At the LC-ωPBE-D3(BJ)/SMD//B3LYP-D4 level, hydrolysis of the Ge–Si bond in the SiGe cluster model Ge(SiH₃)(OH)₂-SiH₃ by H2O in aqueous solution (4 further explicit waters, in pure water, associative path) (remark: this method missed its lab check; ωB97M-V's barriers for Ge and SiGe are far above those from measured etch rates) shows an activation free energy at 25 °C (largest rise from the reactants or any earlier minimum) of 163.7 kJ mol⁻¹ and a log10(k_Eyring/s⁻¹) per bond at 25 °C in pure water of -15.9.
According to PBE0-D3(BJ)/SMD//B3LYP-D4, the aqueous oxidation of the Si-P bond of SiH2(OH)-PH2 (a cluster model of phosphorus-doped silicon) by H2O2 with HCl (3 further explicit waters, etchant at 1 mol/L, its parts already together, a second alternative to the lowest path found, multistep oxidation) (remark: this method missed its lab check) has an activation free energy at 25 °C (largest rise from the reactants or any earlier minimum) of 79.7 kJ mol⁻¹.
At the ωB97M-V/C-PCM//B3LYP-D4 level, aqueous H₃PO₄ attack breaking the Si-O bond at Si(CH₃)₂-O in the low-κ organosilicate ring model Si(CH₃)₂O(SiH₂O) (3 further explicit waters, etchant at 1 mol/L, an alternative to the lowest path found, associative path) (remark: this method missed its lab check) shows an activation free energy at 25 °C (largest rise from the reactants or any earlier minimum) of 69.2 kJ mol⁻¹.
At the r²SCAN-D4/SMD//B3LYP-D4 level, Sc–N bond breaking in ScCl₂(H₂O)-NHSc(OH)₂(H₂O) (ScN model cluster) by H₂O₂(aq) with its O–O bond retained (3 further explicit waters, etchant at 1 mol/L, an alternative to the lowest path found, a path on which the metal first binds the new group) (remark: this method missed its lab check; the metal has fewer neighbors than in many solids, so may react far more easily than its film; the metal may hold too few waters; ωB97M-V's barriers on metals are below measured ones; forms with a further bridge, which can be much lower, were left out) shows an activation free energy at 25 °C (largest rise from the reactants or any earlier minimum) of 50.7 kJ mol⁻¹.